Simulation summary

formula & system & functional & remark & E_TS − E(separated reactants) [eV] & barrier height measured from the adsorbed state [eV] \\
\hline
amorphous InGaZnO4 with 6.9 OH per nm² & reaction [C4H9S]* + Hf(NMe2)4 → NMe2* + [C4H9S]Hf(NMe2)3 (Hf(NMe2)4 = tetrakis(dimethylamido)hafnium) at a full inhibitor layer of butanethiol (bound by BuSH + OH* → C4H9S* + H2O; 5.2 per nm²), 1.16 nm² cell & HSE06-D3(BJ)//r²SCAN+rVV10 & not checked against measurements; a higher saddle may lie on the way; from a constrained structure, not a true saddle; one patch of a glass that a learned potential made; the slab has a lower form & 1.86 & 2.59 \\